DFT (r2SCAN) predicts that the S–vacancy pair in diamond-cubic Ge (lowest formation energy configuration for each q) (remark: the spin is unsure) has a lowest principal value of the elastic dipole (positive if it expands the crystal) (charge 0) of -10.8 eV, a middle principal value of the elastic dipole (positive if it expands the crystal) (charge 0) of -10.8 eV and a highest principal value of the elastic dipole (positive if it expands the crystal) (charge 0) of 1.2 eV. a mean-field microkinetic model on r²SCAN+rVV10//rev-vdW-DF2 (worse than guessing on published processes) predicts that thermal ALD of CoSi2 on Co/Si-terminated CoSi2(110) from Co(EtCp)2, then SiH3N(CH3)2 (doses: 10 Pa for 2 s then 100 Pa for 10 s, with 5 s purges) (remark: this model missed its lab check; growth from the precursor alone may be false; the model has no sink for the precursor's carbon, so any that stays limits growth; no growth of CoSi2, with solid C favoured; that may be false, as this functional puts deposition too far uphill; not yet steady) has a net Co growth per cycle (100 °C) of 0.00 atoms/nm² and a net Si growth per cycle (100 °C) of 0.00 atoms/nm². HISS gives interstitial C next to interstitial C in 4H-SiC [P63mc] (net spin 0 μB at charge +2 and 1 μB at charge +1) (remark: such values missed their lab check) a relaxation energy (charge +2, from the geometry of charge +1) of 0.60 eV, a Huang Rhys factor (charge +2, from the geometry of charge +1) of 7.3, an effective phonon energy (charge +2, along the +2/+1 configuration coordinate) of 77 meV, a relaxation energy (charge +1, from the geometry of charge +2) of 0.79 eV, a Huang Rhys factor (charge +1, from the geometry of charge +2) of 7.9 and an effective phonon energy (charge +1, along the +2/+1 configuration coordinate) of 97 meV. LAK on r²SCAN geometries predicts that a Zn atom (bonded to 5 O; to 4 O without the defect; 3.63 Å from the defect) at an O vacancy (charge +2; the missing O was bonded to 4 Zn; nearest metals Zn at 2.1 Å, Zn at 2.4 Å, Zn at 2.5 Å, Zn at 3.1 Å and Zn at 3.2 Å) in amorphous indium-zinc oxide (1:5 In:Zn) (remark: such values missed their lab check; a learned potential made the glass; includes a lasting rearrangement of the glass) has a quadrupole coupling C_Q of ⁶⁷Zn of 19.2 MHz. hybrid DFT (HSE06) gives a Sn substitutional on Ga in GaAlSb2 [P-4m2] (ordered phase of the alloy) a distance from the Sn atom to its nearest neighbour, Sb (charge +1) of 2.79 Å and a displacement of the Sn atom from the lattice site (charge +1) of 0.01 Å. DFT (r2SCAN) gives N-vacancy defect near the interface between SiO2 and GaN(1-100) (6.2 Å from the interface 1 plane, in GaN, coordinated to 4 Ga) (remark: one site in one model; one charge is only metastable; the same calculation in HSE06 missed its lab check) a transition level above valence band of GaN (+3/+2) of -0.10 eV, a transition level above valence band of GaN (+3/+1) of -0.10 eV, a transition level above valence band of GaN (+2/+1) of -0.11 eV and a transition level above valence band of GaN (0/-1) of 2.50 eV. transition-state theory on HSE06-D3(BJ)//r²SCAN+rVV10 predicts that the etch step (*O)SiF3 + SF4(g) → *OSF3 + SiF4(g) (SF4 breaking the last Si-O back bond; once the site has reacted with 1 HF) on α-quartz SiO2(0001) with a geminal silanol density of 9.7 nm⁻² (lateral cell size: 1.44 nm²) (remark: r2SCAN+rVV10 missed its lab check on barriers; the saddle may be that of another motion) has a log10 of the rate of crossing the barrier in s⁻¹ (from the gas at 1 Torr, per free site, 25 °C) of -24.6, a log10 of the rate of crossing the barrier in s⁻¹ (from the gas at 1 Torr, per free site, 250 °C) of -13.8 and a log10 of the rate of crossing the barrier in s⁻¹ (from the gas at 1 Torr, per free site, 600 °C) of -7.9. transition-state theory on RPBE//r²SCAN+rVV10 gives the reaction GaCl3(g) + H* → GaCl2* + HCl(g) (exchange with a surface group; the two bonds swap partners) at a surface Sn atom next to Ge on hydrogen-covered germanium (001) 2×1 surface (2.56 nm² simulation cell) (remark: not checked against measurements) a log10 of the rate of crossing the barrier in s⁻¹ (from the gas at 1 Torr, per free site, 300 °C) of -5.0, a log10 of the rate of crossing the barrier in s⁻¹ (from the gas at 1 Torr, per free site, 400 °C) of -3.9 and a log10 of the rate of crossing the barrier in s⁻¹ (from the gas at 1 Torr, per free site, 500 °C) of -3.1. ωB97M-V//ωB97X-D3(BJ) gives the oxidative addition [Rh(Me-amd)(CO)2] + GeH4 → [RhH(Me-amd)(GeH3)(CO)2] in the gas phase (Me-amd: N,N'-dimethylacetamidinate) a Eckart tunneling factor at the highest transition state (100 °C) of 1, a Eckart tunneling factor at the highest transition state (200 °C) of 1, a Eckart tunneling factor at the highest transition state (300 °C) of 1 and a Eckart tunneling factor at the highest transition state (400 °C) of 1. r²SCAN+rVV10 gives the reaction WF6 → WF5* + F* (dissociative adsorption) on bare RuO2(110) facet (1.18 nm² simulation cell) (remark: this method missed its lab check on barriers; r2SCAN+rVV10's magnetism here may be an artefact) an activation barrier (from the adsorbed state) of 0.06 eV, a transition-state energy (relative to the separated reactants) of -1.44 eV, a reverse barrier of 0.45 eV and an overall barrier (largest rise from any state to a later one) of 0.06 eV. HSE06 on r²SCAN geometries gives an O atom (bonded to 3 Ga; 2.98 Å from the defect) at interstitial H (charge -1; as H on metal; nearest metals Ga at 1.6 Å, Ga at 2.5 Å, Ga at 3.0 Å, Ga at 3.2 Å and Ga at 3.3 Å) in amorphous form of Ga2O3 (remark: such values missed their lab check; a learned potential made the glass; usually not the lowest form at this charge; includes a lasting rearrangement of the glass) a quadrupole coupling C_Q of ¹⁷O of 5.65 MHz. hybrid DFT (HSE06) predicts that F on O's site in amorphous In-Ga-Zn oxide (In:Ga:Zn = 1:4:1) (at an O site originally bonded to Ga at 1.82 Å, Ga at 1.83 Å, Zn at 2.02 Å, Fermi level at the conduction band minimum, against ½F2 and ½O2) (remark: a learned potential made the glass; not checked against measurements; one site in one model; it settled at another place or with other bonds; includes a lasting rearrangement of the glass) has a formation energy (charge +1) of -0.47 eV. PBE0-D3(BJ)/SMD//B3LYP-D4 gives the aqueous cleavage of the Hf-O bond of Hf(OH)3-OHf(OH)3 (a cluster model of HfO2) by F⁻ (2 further explicit waters, etchant at 1 mol/L, a path on which the metal first binds the new group) (remark: this method missed its lab check; includes the metal's uptake of water; the metal may hold too few waters; forms with a further bridge, which can be much lower, were left out) a Gibbs energy of the reactant complex relative to the separated reactants (25 °C) of -34.3 kJ/mol, a Gibbs energy of the first transition state relative to the separated reactants (Hf-F forms, 25 °C) of -13.3 kJ/mol, a Gibbs energy of the first intermediate relative to the separated reactants (with the bond whole and a new group other than water on the metal, 25 °C) of -84.6 kJ/mol, a Gibbs energy of the second transition state relative to the separated reactants (H transfer, 25 °C) of -37.8 kJ/mol, a Gibbs energy of the second intermediate relative to the separated reactants (with the bond whole and a new group other than water on the metal, 25 °C) of -87.0 kJ/mol and a Gibbs energy of the third transition state relative to the separated reactants (Hf-O breaks and H transfer, 25 °C) of -39.1 kJ/mol. RPBE//rev-vdW-DF2 gives Rh(CH2CHCH2)3* dissociation into Rh(CH2CHCH2)2* and CH2CHCH2* on I-precovered Rh(111) (3.8 I/nm²) (periodic surface cell of 1.57 square nanometres) (remark: only an estimate, as no saddle converged; the reactant is unbound in this method, so this means little) an activation barrier from the adsorbed reactant of 0.36 eV. rev-vdW-DF2 predicts that atomic Cl adsorbed on Si-terminated NiSi2(111) precovered with 5.2 Cl per nm² (1.15 nm² cell) has a net Bader charge on the adsorbate of -0.70 e, a work function change on adsorption of 0.09 eV and a highest harmonic wavenumber of the adsorbate of 328 cm-1. DFT (r2SCAN) predicts that an O atom (bonded to 1 Ga and 3 Zn; 3.01 Å from the defect) at an O vacancy with one H 3.4 Å away (charge -1; as H on metal; the missing O was bonded to 1 Ga and 3 Zn; the metals nearest to the vacant site are Zn at 1.5 Å, Ga at 1.6 Å, Zn at 2.8 Å, Zn at 3.3 Å and Zn at 3.4 Å) in amorphous InGaZnO_x (In/Ga/Zn molar ratio 1/1/2) (remark: not checked against measurements; a learned potential made the glass; metals trap two of the electrons, and in HSE06 such forms are almost never as stable as charge +1; without the cell's charged background, about 0.2 eV higher per unit of positive charge; with the core hole its sign may differ) has an initial-state O 1s binding-energy shift (relative to its element's mean in the defect-free film) of 0.79 eV and an initial-state O 1s binding-energy shift (relative to the same atom without the defect) of 0.25 eV. DFT (PBEsol) gives NbAl3 [I4/mmm] (D0_22 structure, biaxial tension in (110) with ε₁₁ = ε₂₂, σ₃₃ = 0 along the plane normal) a mean in-plane true stress (at 12% biaxial strain) of 22.5 GPa. r²SCAN on r²SCAN+rVV10 geometries gives a C atom (in C3H5O2; bonded to 2 H and 2 C) of reacted EtCOOH (split into C3H5O2 (on Hf) and H (on O)) on bare monoclinic-phase HfO2 (-111) substrate (adsorbed at a surface density of 0.76 × 10¹⁴ per cm²) (remark: other products may be lower) a Bader charge of C (ground state) of 0.02 e, a Bader charge of C (with the core hole, counting its charge) of -1.08 e and an adsorbate's gain of Bader electrons with the core hole (which overstates the charge transfer) of 0.14. HSE06 on r²SCAN geometries gives an In atom (neighbours O at 2.10, 2.13, 2.18, 2.23 and 2.39 Å; nearest metal In at 3.17 Å; 2.09 Å from the defect) at an O vacancy holding one H (charge 0; as H on metal; the missing O was bonded to 2 In and 1 Zn; nearest metals In at 1.9 Å, In at 2.1 Å, Zn at 2.1 Å, Ga at 3.3 Å and Zn at 3.4 Å) in a-InGaZnO4 cooled at a rate of 3 × 10¹² K/s (remark: not checked against measurements; a learned potential made the glass; it may ionize in a larger cell; this method's Ga and In couplings were 30 to 70% too small in two measured radicals; the isotropic part lacks core polarization; this form is never the stable one in HSE06) an isotropic ¹¹⁵In hyperfine coupling of 1659 MHz, a principal ¹¹⁵In hyperfine value (smallest in size) of 1626 MHz, a principal ¹¹⁵In hyperfine value (middle in size) of 1628 MHz and a principal ¹¹⁵In hyperfine value (largest in size) of 1723 MHz. r²SCAN+rVV10 gives Ba,W-codoped polar orthorhombic Hf0.5Zr0.5O2 (Pca2₁) with 3.12% Ba and 3.12% W on the cation sites (no applied stress, Hf15Zr15BaWO64 quasirandom supercell (one configuration), homogeneous reversal via polar-spacer layer interchange) a volume per cation site (at the transition state) of 34.32 Å³ and a computed band gap (at the transition state) of 3.2 eV. r²SCAN with HSE06 band edges gives Gd on Ti's site in cubic SrTiO3 [Pm-3m] (remark: this method missed its lab check) a highest stable charge of 1 e and a lowest stable charge of -1 e. HISS predicts that V_In + H near the interface of a-HfO2 on a-In2O3 (distance from interface 1 into the amorphous In2O3: 0.8 Å) (remark: one site in one model; the carrier is trapped on other atoms nearby; not checked against measurements) has a binding energy (positive if bound) relative to a free H atom (charge 0 before and after) of 5.13 eV. DFT (PBEsol) gives the band of the Ti-Cl stretch of Cl bonded to Ti (one mode per cell) at the reacting site after the step HfCl4 → HfCl3* + Cl* on TiN(100) (bare) (slab model with a cell area of 1.2 nm²) (remark: such values missed their lab check in r2SCAN+rVV10; the product may have lower forms; less sure, as it couples to atoms that were held) a harmonic wavenumber of 315 cm-1. r²SCAN+rVV10//rev-vdW-DF2 gives H transfer from adsorbed SiH3 to the Si/Ti-terminated C54-TiSi2(131) surface (unit cell with a < b < c) to give SiH2* and H* (remark: not checked against measurements) a reaction energy (each species adsorbed separately) of -0.07 eV. r²SCAN on HSE06 geometries predicts that Ga on Hf's site next to W on Hf's site in HfZrO4 [Pc] (polar orthorhombic phase, Hf and Zr in alternate (001) planes, charge -2, spin 3/2, about C1 symmetry, nucleus: Zr with 7 O at 2.04 to 2.25 Å, 3.43 Å from the atom with the most spin) (remark: not checked against measurements; the sign means little, as η is near 1) has a quadrupole coupling eQVzz/h of ⁹¹Zr of -14.6 MHz. DFT (r2SCAN) gives a Mn substitutional on In in cubic In2O3 (In(C2) site, +1 charge state, 3 unpaired electrons) a distance from Mn to O (the 2 nearest O) of 1.94 Å, a stretching force constant between Mn and O (the 2 nearest O) of 4.4 eV/Å², a distance from Mn to O (the 3rd to 4th nearest O) of 1.98 Å, a stretching force constant between Mn and O (the 3rd to 4th nearest O) of 2.4 eV/Å², a distance from Mn to O (the 5th to 6th nearest O) of 2.01 Å and a stretching force constant between Mn and O (the 5th to 6th nearest O) of 2.3 eV/Å². optB88-vdW//rev-vdW-DF2 predicts that SiH3SiH2SiH2 adsorbed on Ni-terminated δ-Ni2Si(100) (axes b < a < c) precovered with 5.7 CO per nm² (1.05 nm² cell) (remark: the same calculation in rev-vdW-DF2 missed its lab check on clean surfaces; the layer rearranges into a higher form than its reference, and a lower one may exist; an adsorbate has partly split) has a change in adsorption energy from the clean surface (positive if weaker) of 1.84 eV. DFT (PBEsol) gives a monolayer of Ga2Se2Te adopting the α-In2Se3 structure, layer sequence Te–Ga–Se–Ga–Se from top to bottom (coherent reversal path at constant lattice, polar (tetrahedral site at bottom) form) (remark: not checked against measurements; rough, as the gap is nearly or fully closed; the gap closes away from the polar form, so it's sensitive to the k-mesh) a switching barrier (from the polar form) of 83.33 meV per 5-atom cell and a switching barrier (back from the reversed form) of 55.05 meV per 5-atom cell. DFT (r2SCAN) predicts that ZrO2 [P42/nmc] (tetragonal structure, in tension along [110], other stresses relaxed) has a lowest phonon frequency (over a small supercell's wavevectors without the translations, negative if imaginary, at 2.5% tensile strain) of 2.24 THz. DD-r²SCAN + one-dimensional multiphonon theory with HSE06 coupling gives an Os substitutional on Al in wurtzite AlN [P63mc] (total magnetic moment 0 μB for q = +1 and 1 μB for q = 0) (remark: from an extrapolated curve; other routes probably dominate; such values missed their lab check badly, and real capture can be far faster) a direct multiphonon capture cross-section at 300 K (electron capture at charge +1) of 1.3e-23 cm². DFT (r2SCAN) gives a Zn atom (bonded to 5 O; 2.85 Å from the defect) at interstitial H (charge -1; as a hydroxyl; nearest metals Zn at 2.5 Å, Zn at 2.8 Å, In at 2.8 Å, In at 2.8 Å and Zn at 2.8 Å) in amorphous InGaZnO_x (In/Ga/Zn molar ratio 5/1/3) (remark: not checked against measurements; a learned potential made the glass; it may ionize in a larger cell; metals trap two of the electrons, and in HSE06 such forms are almost never as stable as charge +1; includes a lasting rearrangement of the glass; without the cell's charged background, about 0.2 eV higher per unit of positive charge; with the core hole its sign may differ) an initial-state Zn 1s binding-energy shift (relative to its element's mean in the defect-free film) of -0.37 eV and an initial-state Zn 1s binding-energy shift (relative to the same atom without the defect) of 0.05 eV. hybrid DFT (HSE06) predicts that a Si vacancy near the interface of Si2N2O on Si(001) (0.9 Å into the Si from interface 2, at a site bonded to 1 N + 1 O + 2 Si) (remark: one site in one model; one charge is only metastable; its rebonding leaves an atom further out short of a bond; this method missed its lab check; includes rebonding) has a vertical level above valence band of Si (charge +2 to +1) of 0.51 eV, a relaxation energy after the vertical transition (charge +2 to +1) of 0.62 eV and a mass-weighted displacement ΔQ between the charge states (+2/+1) of 8.2 amu^½ Å.